{"formula": "WFe₃", "sg": "Fm3̄m", "xc": "EAM (force field)", "shear sound speed (polycrystalline) [km s⁻¹]": 2.883, "θD from the mean sound velocity [K]": 417.0}
{"formula": "CoIn₂Li₃O₆", "sg": "C2/m", "xc": "DFT-PBEsol", "shear sound speed (polycrystalline) [km s⁻¹]": 3.147, "θD from the mean sound velocity [K]": 485.4}
{"formula": "SnPb3Si4C5Ge3", "sg": "Pm", "xc": "MACE-MPA-0 (machine-learned potential)", "shear sound speed (polycrystalline) [km s⁻¹]": 2.038, "θD from the mean sound velocity [K]": 259.6}
{"formula": "B2 FeCo", "sg": "Pm-3m", "xc": "DFT-r2SCAN", "shear sound speed (polycrystalline) [km s⁻¹]": 3.737, "θD from the mean sound velocity [K]": 549.2}